| formula | symmetry | method | result |
|---|---|---|---|
| BiFe2ScO6 | R3 | r2SCAN+U shifted to the HSE06 gap | refractive index perpendicular to the c axis at 589 nm 2.52; refractive index at 589 nm for light polarized along c 2.43 |
| monoclinic Ca3Zn3Ga | C2/m | r2SCAN meta-GGA | optical reflectivity R at 450 nm 53 %; optical reflectivity R at 550 nm 60 %; optical reflectivity R at 633 nm 65 %; optical reflectivity R at 650 nm 66 % |
| RbZn(HSeO3)2Br | P2/c | r2SCAN meta-GGA | shear modulus 14.0 GPa; elastic modulus 35.7 GPa; Poisson's ratio ν 0.28; calculated density 3.81 g cm⁻³; K 23.8 GPa; A_U 1.4 |
| tetragonal Pd8Sn | I4/mmm | r2SCAN meta-GGA | average Pd Bader charge -0.12 e; average Sn Bader charge 0.95 e |
| orthorhombic Ta2PdS5 | Cmcm | r2SCAN+rVV10 | real permittivity ε′ at 633 nm 9.9; ε″(633 nm) 6.9 |
| tetragonal LaAu2Zn6 | P4/mmm | r2SCAN meta-GGA | DOS at E_F 0.31 per eV per atom |
| cubic ordered Mg0.125Zn0.875 | Fm-3m | r2SCAN meta-GGA | free-carrier plasma energy without interband screening 10.07 eV; ħω of the lowest plasmon 11.85 eV; plasmonic quality factor −ε_1/ε_2 at 633 nm 4.0; solar absorptance of an opaque sample 9 %; visible light transmission (VLT) through a 10 nm film 20 %; ⟨ε_2^inter⟩ (800–2500 nm) 59 |
| monoclinic SnNSe | P2_1/c | r2SCAN+rVV10 | hole density-of-states effective mass 1.0 m_e; effective DOS N_v (T = 300 K) 2.7e+19 cm^-3; energy spacing of the two uppermost valence bands 0.23 eV |
| monoclinic La2ZnIn2 | C2/m | r2SCAN meta-GGA | volume scaling exponent of the magnetic moment -0.14; K 53.4 GPa |
| triclinic CrO(SeO4) | P-1 | r2SCAN meta-GGA | hole mass parallel to the c-axis 0.16 m_e; hole effective mass at 28° from [110] 29 m_e |
| RaSeCl | Immm | r2SCAN+rVV10 | conduction-band density-of-states effective mass 2.5 m_e; effective density of states in the conduction band at 300 K 9.7e+19 cm^-3; ΔE to next CB 1.52 eV; effective hole mass 1.7 m_e; hole density-of-states effective mass 3.6 m_e; effective DOS N_v (T = 300 K) 1.7e+20 cm^-3 |
| In3Se | Imm2 | r2SCAN+rVV10 | lightness (L*) 80; color coordinate a* 1; b* -4; chroma (C*_ab) 5 |